monoclinic Ru2CuAl6 in #12 by PET-MAD-S 1.6 (machine-learned potential) -> E_form -0.51 eV atom⁻¹
monoclinic Hf2Te3S3 in #6, atomically thin sheet, 1L nanosheet by PET-MAD-S 1.6 (machine-learned potential) (remark: doubtful: it includes the strain energy of another functional's geometry) -> E_form -0.97 eV atom⁻¹